| Compound | Symmetry | Method | Theoretical bandgap [eV] | measured |
|---|---|---|---|---|
| Fe5Ni6Si | C2/m | DFT-r2SCAN | 0.00 | - |
| Nb5VRhNi | Pmm2 | HISS | 0.00 | - |
| wurtzite BeSe | - | mTASK | 4.96 | BeSe (F-43m): band gap 4.2 eV |
| Sb2STe2 | Cm | DFT (LDA) | 0.40 | - |